First-principles data

[transition-state theory with Eckart tunneling on PBE0-D3(BJ)//ωB97X-D3(BJ)] gas-phase oxidative addition Rh(C2H4)Cp + NH3 → RhH(C2H4)(NH2)Cp (remark: the same calculation in ωB97M-V missed its lab check on rates; may be far slower at low pressure): log10 of the rate constant in cm³ molecule⁻¹ s⁻¹ (100 °C, high-pressure limit) = -17.4, log10 of the rate constant in cm³ molecule⁻¹ s⁻¹ (200 °C, high-pressure limit) = -16.6, log10 of the rate constant in cm³ molecule⁻¹ s⁻¹ (300 °C, high-pressure limit) = -16.1, log10 of the rate constant in cm³ molecule⁻¹ s⁻¹ (400 °C, high-pressure limit) = -15.6
[transition-state theory with Eckart tunneling on ωB97M-V//ωB97X-D3(BJ)] gas-phase reaction Mo(MeCp)(CO)2(NO) + SiH(NH2)3 → MoH(CO)2(NO) + Si(NH2)3(cyclo[C(CH3)CHCHCHCH]), second reactant: a molecular model of a hydride on nitride; surface modeled: silicon nitride (remark: not checked against measurements; in ωB97M-V at 300 °C it's limited by the products' separation, so only an upper bound; another of the model's groups binds in the highest saddle, which may lie too low): log10 of the rate constant in cm³ molecule⁻¹ s⁻¹ (100 °C, high-pressure limit) = -50.6, log10 of the rate constant in cm³ molecule⁻¹ s⁻¹ (200 °C, high-pressure limit) = -41.5, log10 of the rate constant in cm³ molecule⁻¹ s⁻¹ (300 °C, high-pressure limit) = -35.6, log10 of the rate constant in cm³ molecule⁻¹ s⁻¹ (400 °C, high-pressure limit) = -31.4